Ag2BeBr4 (silver beryllium bromide) (Fd-3m, no. 227) / r2SCAN+rVV10 / calculated VBM–CBM gap 2.5 eV
MgNi2Ge (magnesium nickel germanide) (Fm-3m, no. 225) / DFT-r2SCAN / formation energy from the elements -0.2 eV per atom
YWN3 (yttrium tungsten nitride) (R3c, no. 161), (10-14) facet / DFT-r2SCAN / E_surf 1.6 J m⁻²
Si(001) surface with an additional 1 Br, 1 P and 1 Si atoms (configuration 819220) / PBEsol / total energy change from the initial state -0.41 eV
cristobalite-type phosphoryl nitride(100) (I212121, no. 24) / DFT-r2SCAN / E_surf 1.3 J m⁻²
tetragonal magnesium difluoride(100) / DFT-r2SCAN / E_surf 0.9 J m⁻²
Ba-Ir-Sn compound BaIr2Sn2 (I4/mmm, no. 139), treated as non-magnetic / DFT-PBE / V/N 24 Å³ per atom
GaSb:Zn (20% GaAs, [Zn] = 10^19.2 cm⁻³, growth temperature 550 °C, anion share 0.42) / r2SCAN (remark: an upper limit) / compensating charge density (log10 of the value in cm⁻³) 12
RbMgGaF6 (rubidium magnesium gallium fluoride) (F-43m, no. 216) / DFT-HSE06 / calculated Eg (direct) 8.39 eV
ZrSe2S (P21/m, no. 11) / r2SCAN+rVV10 / magnetization M 0.0 μB/atom
CsAgSc2S4 (cesium silver scandium sulfide) (R3m, no. 160) / DFT-r2SCAN / formation energy from the elements -1.7 eV per atom
MgTiN2 (magnesium titanium nitride) (R-3m, no. 166) / DFT-HSE06 / calculated VBM–CBM gap 1.3 eV
La2C2Te (Cmcm) / DFT-HSE06 / calculated VBM–CBM gap 0.0 eV
CdI2-type platinic oxide / r2SCAN+D4 / density 10.84 g cm⁻³ / formation energy ΔEcp relative to the most competing phases 64 meV per atom [experiment: density 10.2 g/cm³]
C49 hafnium disilicide(010) (Cmcm, no. 63) / DFT-PBE / E_vac − EF 4.2 eV [experiment: HfSi2 (Cmcm): work function 4.51 eV (298 K)]
Cd knocked out of GaN at −2.5% strain / PBEsol Born-Oppenheimer dynamics with relativistic knock-on kinematics / minimum electron kinetic energy for displacement (E_min) 618 keV